Q: What does HSE06 on r2SCAN geometries give for an O atom (bonded to 4 In; 3.03 Å from the defect) at an O vacancy holding one H (charge -1; as H on metal; the missing O was bonded to 4 In; nearest metals In at 1.9 Å, In at 2.2 Å, In at 2.4 Å, In at 2.4 Å and In at 3.4 Å) in a-In2O3 (remark: such values missed their lab check; a learned potential made the glass; it may ionize in a larger cell; metals trap two of the electrons, and in HSE06 such forms are almost never as stable as charge +1; includes a lasting rearrangement of the glass)?
A: The ¹⁷O quadrupole coupling constant (C_Q) is -1.88 MHz.

Q: What does r²SCAN give for cubic BN (F-43m) with S on 1.56% of the N sites (1.3×10²¹ cm⁻³) (periodic array of neutral dopants, at the undoped r2SCAN lattice, no spin-orbit coupling) (remark: not checked against measurements)?
A: The theoretical host bandgap before doping is 4.991 eV.

Task: estimate the HISS result for a substitutional O dopant (OSi) in diamond cubic Si [Fd-3m] (overall spin moment 1 μB when the defect charge is +1, 0 μB when it is 0) (remark: it has rearranged away from the named sites; a lower electronic state was found; one vibration describes it poorly; from an extrapolated curve; such values missed their lab check).
Answer: Huang–Rhys factor S for relaxation in charge state +1 from the geometry of charge state 0 43

Q: What does RPBE//rev-vdW-DF2 give for Ru(CH2CHCHCH2)(PhEt) adsorbed on Ru(0001) precovered with 5.0 O per nm² (1.59 nm² cell, PhEt: ethylbenzene) (remark: the same calculation in rev-vdW-DF2 missed its lab check on clean surfaces; a pose with a barely broken bond is lower; an adsorbed state may be short-lived)?
A: The E_ad (negative = bound) is 0.58 eV.

Task: estimate the r²SCAN result for an N dangling bond backed by two Si in which S replaces the N, near the interface of Si3N4 on Si(001) (4.1 Å into the a-Si3N4 from interface 2) (remark: one site in one model; shallow levels aren't counted).
Answer: thermodynamically stable charge state across the entire band gap of Si 0.00 e

Q: What does r2SCAN on HSE06 geometries give for the Cl-C pair (ClC–CSi) in 4H-SiC (4H polytype, charge 0, spin 1/2, on the hexagonal site of C and the quasi-cubic site of Si, about Cs symmetry, nucleus: Cl with 3 Si at 2.18 to 2.51 Å, part of the defect, 2.51 Å from the atom with the most spin)?
A: The ³⁵Cl quadrupole coupling constant is 25.8 MHz and the site spin magnetisation (Voronoi-cell integration) is 0.018 electrons.

Task: estimate the HSE06-D3(BJ) on r2SCAN+rVV10 geometries result for a 4-layer stack of MoSi2N4 in AbBcBbA BcCaCcB CaAbAaC BcCaCcB stacking (site order: bottom to top, uppercase = anion) (remark: not checked against measurements).
Answer: change in electrostatic potential from the bottom vacuum to the top vacuum 128.3 mV and out-of-plane polarization P_2D (positive upward) 1.136 pC/m

Q: What does optB86b-vdW on r2SCAN geometries give for vacancy-assisted In migration in orthorhombic MoN [Pnma] (on the Mo site, paired with a V_Mo, axes b < c < a, rich limits from the pure elements or spontaneous vacancy formation, competing phases ignored) (remark: the same calculation in r2SCAN missed its lab check; the perfect host can distort, which makes this less sure; a structure wasn't relaxed in its final electronic state; diffusion in real samples may be far faster)?
A: The Q with thermal equilibrium vacancies (Mo-rich limit) is 3.57 eV and the Q with thermal equilibrium vacancies (N-rich limit) is 2.50 eV.

Task: estimate the LAK on r2SCAN geometries result for an O atom (bonded to 3 Ga; 3.21 Å from the defect) at an O vacancy (charge +2; the missing O was bonded to 3 Ga; nearest metals Ga at 1.4 Å, Ga at 2.0 Å, Ga at 2.3 Å, Ga at 2.7 Å and Ga at 3.3 Å) in a-Ga2O3 (remark: such values missed their lab check; a learned potential made the glass).
Answer: ¹⁷O quadrupole coupling constant (C_Q) 4.40 MHz

Q: What does r2SCAN on r2SCAN+rVV10 geometries give for a surface Si atom (bonded to 3 N, and to Cl of the adsorbate; 0.3 Å below the adsorbate-free surface's top heavy atom; Si-N 1.60 to 1.77 Å, Si-adsorbate Cl 2.19 Å) beside intact adsorbed Si2Cl6 on bare (0001)-oriented β-Si3N4 surface (surface coverage 0.67 nm⁻²) (remark: the surface is metastable, as it has a lower form; partly dissociated, with a bond stretched by over 18%; at best metastable, as a reacted form is lower)?
A: The Bader atomic charge q(Si) in the electronic ground state is 3.00 e and the Bader charge of Si with the core hole (hole charge included) is 2.82 e.

Task: estimate the r2SCAN+rVV10 result for an As DB with one Al, one Ga and one In back bond near the Al2O3/As-terminated In0.5Ga0.5As(001) interface (1.0 Å into the In0.5Ga0.5As from interface 2, the lower As-terminated (001) face of In0.5Ga0.5As against Al2O3, total charge 0, reaction: As• + H2S → As-SH + H) (remark: one path at one site in one model; the released atom ends up bonded, not free; an end point may not be fully relaxed; more than one step, with one saddle converged; the path dips below its start; HSE06 and r2SCAN have different tops; not checked against measurements).
Answer: forward reaction barrier 0.50 eV

Task: estimate the r2SCAN ΔSCF on HSE06 geometries result for an Al atom (bonded to 3 O at 1.79 to 1.94 Å; 1.6 Å from the defect's centre; 4.1 Å into the amorphous Al2O3 from the interface) at an O vacancy (charge 0; 3.0 Å into the amorphous Al2O3 from the interface) in a stack of amorphous Al2O3 capped with amorphous ZrO2 (remark: atoms' shifts narrowly missed their lab check; one small model of the interface; the frozen core made Al's shifts 12% off in test molecules).
Answer: Al 2p CLS vs. the same atom with the defect absent -1.21 eV

Task: estimate the r2SCAN+rVV10 result for the reaction H2O(g) + Cl* → OH* + HCl(g) (exchange with a surface group; the molecule's H atom bonds to the surface group's Cl atom, and the rest of the molecule stays on the surface) at a surface Al atom on AlN(11-20), otherwise clean (next to one H-capped N atom, supercell area 1.07 nm²) (remark: its k-points omit Γ, so the gap may be too wide).
Answer: ε_HOMO of the starting slab relative to the vacuum level -6.22 eV, lowest unoccupied orbital energy of the unreacted slab on the vacuum scale -2.64 eV, E_HOMO − E_vac of the slab after the reaction step with any gaseous product removed -6.07 eV and slab ε_LUMO referenced to the vacuum level (after the step, any evolved gas removed) -2.49 eV

Task: estimate the r²SCAN result for the vacancy-B pair (VN–BGa) in wurtzite GaN (charge +3, Cs symmetry, local vibrational mode: the 4th highest of 9) (remark: may lie within the host's longitudinal optical band).
Answer: mode kinetic energy fraction on the defect B 0.61, fraction of the mode's kinetic energy on one N atom 1.53 Å from the defect B atom 0.12, fraction of the mode's kinetic energy on an N atom 1.52 Å from the defect's B (larger fraction of 2 such atoms) 0.09, proportion of the vibrational mode's kinetic energy carried by an N neighbour 1.52 Å away from the B of the defect (lesser share of 2 such neighbours) 0.09 and angle between the c axis and the displacement of the defect B atom 72 °

Task: estimate the GGA-PBEsol result for SiO2 [P42/mnm] (rutile-type structure).
Answer: lattice constant a 4.197 Å and unit-cell edge length c 2.681 Å
Experiment gives it a = 4.18, c = 2.65 Å (stishovite, 298 K).

Q: What does rev-vdW-DF2 give for CFC(O)O/Ir(100) (remark: this method missed its lab check)?
A: The formation energy referenced to gas-phase H2O, CH4, HF and H2 is 3.03 eV.

Task: estimate the LAK on r2SCAN geometries result for an O atom (bonded to 4 In; 3.31 Å from the defect) at interstitial H (charge +1; as a hydroxyl; nearest metals In at 2.6 Å, In at 2.7 Å, In at 2.8 Å, In at 2.9 Å and In at 3.0 Å) in amorphous indium-zinc oxide (5:1 In:Zn) (remark: such values missed their lab check; a learned potential made the glass; the sign means little, as η is near 1).
Answer: ¹⁷O quadrupole coupling constant (C_Q) 2.19 MHz

Task: estimate the HSE06 on r2SCAN geometries result for an O atom (bonded to 4 In; 3.71 Å from the defect) at an O vacancy holding one H (charge +1; as H on metal; the missing O was bonded to 2 In and 2 Zn; nearest metals Zn at 1.8 Å, Zn at 2.0 Å, In at 2.1 Å, In at 3.0 Å and In at 3.7 Å) in amorphous indium-zinc oxide (2:1 In:Zn) (remark: such values missed their lab check; a learned potential made the glass; includes a lasting rearrangement of the glass).
Answer: ¹⁷O quadrupole coupling constant (C_Q) 3.41 MHz

Task: estimate the r²SCAN result for a Ga atom (bonded to 4 O; 3.23 Å from the defect) at interstitial H (charge -1; as H on metal; nearest metals Ga at 1.6 Å, Ga at 2.2 Å, Ga at 2.6 Å, In at 2.8 Å and Ga at 3.1 Å) in amorphous indium-gallium oxide (1:2 In:Ga) (remark: such values missed their lab check; a learned potential made the glass; usually not the lowest form at this charge).
Answer: NQCC C_Q for Ga-71 24.7 MHz and asymmetry parameter of the nuclear quadrupole interaction 0.69

Q: What does r2SCAN molecular dynamics give for a recoil event initiated on the magnesium sublattice of cubic MgO [Fm-3m] (184-atom simulation box at 0 K, individual trajectory at recoil energy 74 eV, 6 bonded O neighbours, impulse along [-1 0.09 0.76] at 37° to the direction towards one of them, Mg atom 2.9 Å forward along the recoil axis and 0.5 Å off it)?
A: The recoil atom displacement after 3.25 fs is 0.78 Å, the recoil atom displacement after 4.67 fs is 1.11 Å, the recoil atom displacement after 7.14 fs is 1.63 Å, the recoil atom displacement after 10.48 fs is 2.18 Å, the recoil atom displacement after 15.55 fs is 2.46 Å and the recoil atom displacement after 22.49 fs is 2.63 Å.

Q: What does rev-vdW-DF2 give for SiH2Cl2 adsorbed on the CH3O-precovered Si-terminated TaSi2(10-12) surface (7.9 CH3O/nm²) (cell cross-section 1.53 nm^2) (remark: this method missed its lab check on clean surfaces; the surface itself rearranges; the layer rearranges into a lower form than its reference; an adsorbed state may be short-lived; it may split as it lands; the layer has a lower arrangement that the search missed; the search may have missed a lower arrangement of the layer; may include a further rebuilding of the surface)?
A: The E_ad (negative = bound) is -0.33 eV.

Q: What does HISS + transition-state theory with r2SCAN prefactors give for V_O in a-In-Ga-Zn-O (In:Ga:Zn = 3:2:1) (number of atoms: 174, sample index: 3) (remark: a learned potential made the glass; not checked against measurements; corrected for the glass's own relaxation)?
A: The log10 D_0 (cm²/s), q = +2, 100–400 °C is -1.7.

Q: What does HSE give for the Y-Sn pair (YHf–SnHf) in monoclinic HfO2 [P21/c] (charge +1, spin 1, about C1 symmetry, nucleus: Sn with 6 O at 2.00 to 2.13 Å, part of the defect, 4.52 Å from the atom with the most spin) (remark: the isotropic part lacks core polarization)?
A: The principal ¹¹⁹Sn hyperfine coupling constant of smallest magnitude is 47.7 MHz, the intermediate-magnitude principal component of the tin-119 hyperfine interaction is 48.9 MHz and the tin-119 hyperfine tensor eigenvalue with the largest absolute value is 57.3 MHz.

Q: What does HSE give for interstitial Mo in Al7BN8 [Cm] (an ordered alloy)?
A: The minimum Mo–B interatomic distance in charge state -1 is 1.82 Å, the minimum Mo–B interatomic distance in charge state -2 is 1.85 Å and the minimum Mo–B interatomic distance in charge state -3 is 1.88 Å.

Task: estimate the HISS result for S-on-O substitution near the interface between an amorphous HfO2 overlayer and a MoS2 monolayer (0.9 Å into the amorphous HfO2 from interface 2, at a site bonded to 3 Hf, Fermi level at the VBM of monolayer MoS2, against orthorhombic S8 and O2 molecules) (remark: one site in one model; not checked against measurements).
Answer: E_form(q = 0) 2.64 eV

Task: estimate the r2SCAN on HSE06 geometries result for the Si-Al pair (SiHf–AlSi) in hafnon (HfSiO4) (charge 0, spin 1/2, about C1 symmetry, nucleus: Hf with 8 O at 2.10 to 2.43 Å, 3.54 Å from the atom with the most spin) (remark: a lower, rearranged state exists; the isotropic part lacks core polarization).
Answer: ¹⁷⁷Hf Fermi contact hyperfine interaction -9.81 MHz and ¹⁷⁷Hf anisotropic hyperfine parameter b (A∥ = a + 2b) 0.42 MHz

Task: estimate the r2SCAN ΔSCF on r2SCAN+rVV10 geometries result for a C atom (bonded to 2 H, N and C; one of 4 alike) of intact adsorbed Hf(NEtMe)4 on bare C54-TiSi2(001) (coverage 0.64 per nm²) (remark: its lab check passed, but had no case like this; the thin slab distorts; the surface is metastable, as it has a lower form; the hole is probably overscreened in this small cell; a charge-transfer final state, so the main line may lie higher).
Answer: E_B(C 1s) (E_F = 0, calibrated to one experimental line) 286.64 eV

Task: estimate the RPBE on rescaled r2SCAN geometries result for a free-standing 1.42 nm thick (100) film of Mo3Al [Pm-3n] (11 atomic layers, both faces Al/Mo-terminated) (remark: not checked against measurements).
Answer: per-atom excess energy E_exc vs. bulk (0 K, extra atoms vs. Al metal) 0.321 eV per atom and excess energy normalised by nominal surface area (T = 0 K, extra atoms referred to aluminum metal) 2.37 J/m²

Task: estimate the ωB97M-V//ωB97X-D3(BJ) result for the gas-phase proton-transfer reaction GeH4 + HBr → GeH3Br + H2.
Answer: Eckart κ(T) for the highest transition state at T = 100 °C 1.8, Eckart κ(T) for the highest transition state at T = 200 °C 1.4, Eckart κ(T) for the highest transition state at T = 300 °C 1.3 and Eckart κ(T) for the highest transition state at T = 400 °C 1.2

Task: estimate the GGA-PBEsol result for RP-structured Ba4Ti3O10 (stress-free, space group Fmm2, the ideal Ruddlesden-Popper cell's axes a ≤ b, single domain at 0 K and fixed strain) (remark: the same calculation in r2SCAN+rVV10 missed its lab check; seems to include a switch that may be irreversible; the cell is polar, so this may be a frozen ferroelectric's response).
Answer: effective k value along b over ±1 MV/cm 241, change in b-axis polarization from 0 to 1 MV/cm, for the stiffer sign of the field 4.21 μC/cm², charged energy density for a b-axis field of 1 MV/cm with the dielectrically stiffer polarity 1.98 J/cm³, field-induced polarization at 1 MV/cm along b in the softer sense 38.33 μC/cm² and ESD at 1 MV/cm along b (softer bias polarity) 3.16 J/cm³

Q: What does r2SCAN+rVV10 give for an N atom (bonded to 2 C, and to Ge of the surface) of intact adsorbed pyridine on Cl:Si0.5Ge0.5(100)-(2×1) with both atoms of every dimer singly Cl-terminated (surface coverage 0.82 nm⁻²) (remark: one random arrangement of the alloy; a bond of the surface opens)?
A: The shortest N-C bond distance is 1.34 Å, the largest bond length d(N–C) is 1.35 Å, the N–Ge(surf) bond length is 2.00 Å and the height h above the top non-H atom of the adsorbate-free slab is -0.2 Å.

Task: estimate the r²SCAN result for an N vacancy with added Cl near the interface of Al2O3 on Al0.25Ga0.75N(0001) (1.5 Å into the Al0.25Ga0.75N from interface 1, the Ga face, (0001), of Al0.25Ga0.75N against Al2O3) (remark: one site in one model; the defect moves or rebonds away from this site; a lower state of another sort isn't counted; not checked against measurements).
Answer: E_bind(Cl) (relative to the isolated atom, ε_F at the VBM of Al0.25Ga0.75N, positive if exothermic) 1.35 eV